First-principles data

Pb5STe3Se (Imm2) | SevenNet-l3i5 (machine-learned potential) (remark: doubtful: the cell and its end members may not have kept one structure) | mixing energy relative to Pb₅SSe₄ and Pb₅STe₄ in the Immm structure: 9.699 meV atom⁻¹